DFT results

[MACE-MPA-0 (machine-learned potential)] rhombohedral Pb4SnTe5 (space group R-3m), (0001) in-plane biaxial strain of -2%: energy relative to the unstrained cell = 4.650 meV/atom, mean in-plane stress, positive in tension = -1.077 GPa
[GGA-PBEsol] orthorhombic Li2O3Sn (space group Cmmm), +1.2% strain applied along the [100] axis: energy relative to the unstrained cell = 1.082 meV/atom, uniaxial stress, positive in tension = 2.732 GPa
[LDA] h-BN, [11-20], [0001] shear strain component = +3.6%: energy relative to the unstrained cell = 0.213 meV/atom, shear stress = 0.216 GPa
[rev-vdW-DF2] Li2InGaSe4 (space group I-4), +1% uniaxial strain along [001]: energy relative to the unstrained cell = 0.174 meV/atom, uniaxial stress, positive in tension = 0.236 GPa
[GGA-PBEsol] orthorhombic AgCNS, (001) in-plane biaxial strain of -1%: energy relative to the unstrained cell = 0.332 meV/atom, mean in-plane stress, positive in tension = -0.280 GPa
[SevenNet-0 (machine-learned potential)] rhombohedral ordered In0.6Al0.4P0.4Sb0.6 (space group R3m), (0001) in-plane biaxial strain of +1.5%: energy relative to the unstrained cell = 3.040 meV/atom, mean in-plane stress, positive in tension = 1.063 GPa
[GGA-PBEsol] orthorhombic ordered Ba0.25Sr0.5Ca0.25Se (space group Cmmm), (010) in-plane biaxial strain of +0.75%: energy relative to the unstrained cell = 1.168 meV/atom, mean in-plane stress, positive in tension = 0.819 GPa
[HSE06+D3(BJ)] trigonal HfPtSe6Zr (space group P3m1), [11-20], [1-100] shear strain component = +2.25%: energy relative to the unstrained cell = 2.052 meV/atom, shear stress = 1.281 GPa